Simulation summary

PBEsol ΔSCF on r2SCAN+rVV10 geometries gives a surface Al atom (bonded to 3 O, and to P of the adsorbate; 0.3 Å above the adsorbate-free surface's top heavy atom) beside intact adsorbed PH3 on bare (0001) surface of α-Al2O3 (adsorbate coverage of 0.73 per nm²) (remark: its lab check passed, but had no case like this) a ΔBE(Al 2p3/2) vs. the substrate peak of -0.11 eV.